DFT results

At the HSE06 hybrid DFT level, the (010) face of monoclinic As2In2ORb2 in C2/m (4.3 Å slab) shows a surface energy of 0.43 J/m2.

According to PET-OMat-S (machine-learned potential), the (110) face of cubic Mg-Zr-Pd-Cu compound MgZrPdCu in F-43m (9.1 Å slab) has a surface energy of 1.31 J/m2.

At the DFT-LDA level, the (110) face of tetragonal Ta-Au compound TaAu5 in P4/mmm (8.2 Å slab) (remark: doubtful: it includes the strain energy of another functional's geometry) shows a surface energy of 2.04 J/m2.

At the r2SCAN meta-GGA level, the (110) face of cubic Pt-Ni-Al compound PtNiAl2 in Fm-3m (10.5 Å slab) shows a surface energy of 1.42 J/m2.